Formula; Space group; Functional; Result
La7Mg3Rh2; #8; r2SCAN; "average Bader volume of La 30.6 Å³; average Bader volume of Mg 28.2 Å³; average Bader volume of Rh 30.9 Å³"
Cs2MgSn; Cmcm; r2SCAN; formation energy -0.25 eV per atom
C12H11FO4S; #2; r2SCAN+rVV10; energy offset between the first and second valence bands 0.17 eV
SrPtSn2; #63; r2SCAN; "EFG Vzz (Sr) 3.04 ×10²¹ V/m²; (Vxx − Vyy)/Vzz at the Sr site 0.24; absolute value of the nuclear quadrupole coupling constant of strontium 22.4 MHz; position of the highest-frequency peak in the strontium NQR spectrum 3.71 MHz"
olivine Lu2ZnS4; -; r2SCAN; "electron density-of-states effective mass 1.0 m₀; CB effective density of states at 300 K 2.5e+19 per cm³; energy separation to the next conduction band 0.00 eV; effective mass (holes) 0.74 m₀; mdh* 0.82 m₀; effective density of states for holes at T = 300 K 1.9e+19 per cm³"
Ru2ZnSi2; #127; r2SCAN; "colour parameter L* 71; a* value 2; b* 1; CIELAB chroma 3"
W3MoSe4S4; #187; r2SCAN shifted to the HSE06 gap + spin-orbit coupling; "zero-frequency electronic refractive index 3.45; electronic contribution to the dielectric constant 11.9; optical constant n at 589 nm 4.25; double refraction at long wavelengths 0.733; birefringence Δn at 589 nm 1.479; direct optical absorption onset E_onset at 1 μm⁻¹ 1.74 eV"
ZrAgZn2; Cmcm; r2SCAN; "EFG Vzz (Zn) 1.63 ×10²¹ V/m²; (Vxx − Vyy)/Vzz at the Zn site 0.07; absolute value of the nuclear quadrupole coupling constant of zinc 4.82 MHz; position of the highest-frequency peak in the zinc NQR spectrum 1.44 MHz"